Computed values

Compound; Symmetry; System; Theory; Remark; Result
NbVMo2B4; Amm2; -; MACE-MPA-0 (machine-learned potential); without LO-TO splitting; ω_max(Γ) 729 1/cm
InGa5As4Sb2; Pmm2; Zn substituting for Ga (site 3 of 5), 1 in 10; HSE; -; "theoretical largest energy gap near the Fermi level 0.321 eV; theoretical electronic gap between occupied and empty levels 0.000 eV"
Li2CdSiTe4; I-42m, no. 121; -; LDA; doubtful; mh* (harmonic average over directions) 0.349 m₀
MnFe; P-3m1, no. 164; (10-10) facet, 6.3 Å film; PBEsol+DMFT; -; theoretical electronic band gap 0.00 eV